Computed values

Ni2FeSi (P4/mmm) by DFT-r2SCAN => average volume per atom 10.8 A^3/atom
Eu2 La1 O6 Ta1 (C2/m, no. 12) by DFT-r2SCAN => energy offset ΔE to the next same-spin valence band 0.00 eV
Ni1 Si2 Ta2 (C2/m, no. 12) by DFT-r2SCAN => average net Bader charge per Ta atom 1.11 e, average net Bader charge per Ni atom -1.00 e, average net Bader charge per Si atom -0.61 e
C2 Cu1 K1 O6 (R-3, no. 148) by DFT-r2SCAN => average volume per atom 11.9 A^3/atom
Na3 Sb2 Sc1 Te6 (C2/m, no. 12) by r2SCAN+rVV10 shifted to the HSE06 gap => refractive index at 589 nm for light polarized along b 4.70, n(589 nm) nearly ⊥ bc 4.53, refractive index (589 nm, 8° from c) 3.78
CsTi2Br7 (P21/m) by r2SCAN+U+rVV10 => m_e*[001] 5.8 m_0
Cu2 Pd1 Sc4 Zn1 (R-3m, no. 166) by DFT-r2SCAN (remark: metallic, and in good metals electrons carry most of the heat) => ratio of bulk to shear moduli (K/G) 2.17, speed of sound (longitudinal) 5.27 km/s, transverse acoustic velocity 2.82 km/s, average sound velocity 3.15 km/s, Debye temperature θ_D 360 K, theoretical minimum κ_L 0.90 W/m-K
Cu2HgMnS4 (I-42m) by DFT-r2SCAN => copper 3d occupation number per atom 9.6, occupied Cu 3d band centre relative to E_F -2.32 eV, mercury 5d occupation number per atom 9.9, occupied Hg 5d band centre relative to E_F -6.86 eV, manganese 3d occupation number per atom 5.3, occupied Mn 3d band centre relative to E_F -2.91 eV